Simulation summary

[r2SCAN+rVV10//rev-vdW-DF2] dissociation of adsorbed CH₃CH₂I into adsorbed CH₃CHI and H on CH₂CHCHCH₂-precovered Ru(0001) (2.0 CH₂CHCHCH₂ per nm²), 1.02 nm² cell (remark: the same calculation in rev-vdW-DF2 missed its lab check on clean surfaces' barriers; only an estimate, as no saddle converged; the clean surface's value is doubtful; further bonds break past the saddle; the top lies below the separated reactants or products): ΔEa,app (covered − clean), with gas-phase reference states = 0.75 eV